First-principles data

Task: estimate the PBEsol ΔSCF on r2SCAN+rVV10 geometries result for a surface Hf atom (bonded to 6 O, and to Cl of the adsorbate; 2.0 Å below the adsorbate-free surface's top heavy atom) beside intact adsorbed SiMe3Cl on hydroxylated monoclinic HfO2(-111), with 2.3 terminal OH, 2.3 bridging OH and 2.3 H2O per nm² (coverage 0.76 per nm²) (remark: its lab check passed, but had no case like this; less sure for a transition metal in a compound).
Answer: Hf 4f7/2 binding energy shift relative to the substrate peak 0.30 eV